Q: What does r2SCAN give for Pd₂Au₃In₂ intermetallic (C2/m, #12)?
A: The shear modulus is 28.2 GPa, the E-modulus is 78.9 GPa, the lateral contraction ratio ν is 0.40, the ρ is 13.9 g/cm³, the bulk modulus B is 129 GPa and the universal anisotropy index A^U is 1.3.

Q: What does r2SCAN give for As₃Mg₄NaO₁₂ (I4̄2d, #122)?
A: The shear modulus is 65.3 GPa, the E-modulus is 166 GPa, the lateral contraction ratio ν is 0.27, the ρ is 4.01 g/cm³, the bulk modulus B is 120 GPa and the universal anisotropy index A^U is 0.20.

Q: What does r2SCAN give for perovskite-type BRh₃Tm?
A: The shear modulus is 97.9 GPa, the E-modulus is 253 GPa, the lateral contraction ratio ν is 0.29, the ρ is 11.4 g/cm³, the bulk modulus B is 202 GPa and the universal anisotropy index A^U is 0.38.

Task: estimate the r2SCAN+U result for BiMn₂O₆P (Pnma, #62).
Answer: shear modulus 37.2 GPa, E-modulus 98.4 GPa, lateral contraction ratio ν 0.32, ρ 5.61 g/cm³, bulk modulus B 87.9 GPa and universal anisotropy index A^U 0.86

Task: estimate the r2SCAN result for SrTiIr (P4/nmm).
Answer: shear modulus 10.8 GPa, E-modulus 29.0 GPa, lateral contraction ratio ν 0.34, ρ 7.02 g/cm³, bulk modulus B 15.6 GPa and universal anisotropy index A^U 13

Task: estimate the r2SCAN+U result for the nickel platinum oxide NiPtO₄ (Cmmm, #65).
Answer: shear modulus 73.3 GPa, E-modulus 194 GPa, lateral contraction ratio ν 0.32, ρ 8.43 g/cm³, bulk modulus B 174 GPa and universal anisotropy index A^U 4.6

Task: estimate the r2SCAN result for ScRhAl intermetallic (Imma, #74).
Answer: shear modulus 66.4 GPa, E-modulus 172 GPa, lateral contraction ratio ν 0.30, ρ 5.86 g/cm³, bulk modulus B 139 GPa and universal anisotropy index A^U 0.56

Task: estimate the r2SCAN result for the copper gallium fluoride Cu₂GaF₆ (Pnnm, #58).
Answer: shear modulus 18.5 GPa, E-modulus 49.1 GPa, lateral contraction ratio ν 0.33, ρ 4.55 g/cm³, bulk modulus B 39.5 GPa and universal anisotropy index A^U 1.4

Q: What does r2SCAN+U give for C₂CoO₆Sr (P1̄, #2)?
A: The shear modulus is 33.1 GPa, the E-modulus is 88.9 GPa, the lateral contraction ratio ν is 0.34, the ρ is 3.81 g/cm³, the bulk modulus B is 88.5 GPa and the universal anisotropy index A^U is 2.7.

Q: What does r2SCAN give for La₈Ir₄In intermetallic (C2/m, #12)?
A: The shear modulus is 15.0 GPa, the E-modulus is 40.7 GPa, the lateral contraction ratio ν is 0.36, the ρ is 8.22 g/cm³, the bulk modulus B is 46.0 GPa and the universal anisotropy index A^U is 0.83.

Task: estimate the r2SCAN+rVV10 result for OSeV (P3m1, #156).
Answer: shear modulus 20.5 GPa, E-modulus 54.6 GPa, lateral contraction ratio ν 0.33, ρ 5.19 g/cm³, bulk modulus B 37.8 GPa and universal anisotropy index A^U 11

Q: What does r2SCAN give for Ni₂AuIn intermetallic (P4/mmm, #123)?
A: The shear modulus is 65.5 GPa, the E-modulus is 173 GPa, the lateral contraction ratio ν is 0.32, the ρ is 12.4 g/cm³, the bulk modulus B is 164 GPa and the universal anisotropy index A^U is 0.77.